DFT results

With HSE06 on r2SCAN geometries, we obtain for an In atom (bonded to 5 O; 2.59 Å from the defect) at an O vacancy (charge +2; the missing O was bonded to 4 In; nearest metals In at 2.3 Å, In at 2.4 Å, In at 2.6 Å, In at 2.7 Å and Ga at 3.3 Å) in amorphous phase of In-Ga-Zn-O with 3:2:1 cation stoichiometry (remark: such values missed their lab check, which had only other elements; a learned potential made the glass; the structure isn't a minimum in HSE06) a C_Q(¹¹⁵In) of 189 MHz.
With r2SCAN+rVV10, we obtain for Hf0.5Zr0.5O2 (Pca2₁) doped with Sn at 6.25% of the cation sublattice ((001) film at 0% biaxial strain, one quasi-random Hf15Zr15Sn2O64 cell, uniform polarization reversal with the polar and spacer layers swapping roles) a transition-state cell volume normalized per cation site of 33.58 Å3 and a computed energy band gap (at the transition state) of 4.57 eV.
Calculations on an N atom (bonded to 2 C and Mo, and to Hf of the surface; one of 2 alike) of intact adsorbed Mo(NtBu)2(NMe2)2 on HfO2(-111) (monoclinic, hydroxylated, 2.3 terminal OH nm⁻² + 2.3 bridging OH nm⁻²) (coverage 0.57 per nm²) with HSE06 ΔSCF on r2SCAN+rVV10 geometries (remark: not checked against measurements) yield a N 1s binding energy shift with respect to N bonded to 2 C and Mo in vapour-phase Mo(NtBu)2(NMe2)2 of -0.25 eV.
Calculations on the H interstitial near the SiO2/4H-SiC(1-100) interface (5.6 Å into the 4H-SiC from interface 2, bonded to 1 C at charge +1, bonded to 4 Si at charge -1) with r2SCAN (remark: one site in one model; the same calculation in HSE06 missed its lab check) yield an effective electron correlation energy, U_eff, of the defect in charge state 0 of -1.15 eV.